DFT results

Compound & Symmetry & Method & Energy above competing phases [meV/atom] \\
\hline
CaAl2SiS6 & Cmce & r2SCAN meta-GGA & 29 \\
Pt16 S17 Sn15 & R3 & r2SCAN meta-GGA & 33 \\
Pb3MoO6 & C2/c & HSE06 hybrid DFT & 35 \\
molybdenum trioxide & P21 & r2SCAN meta-GGA & -33 \\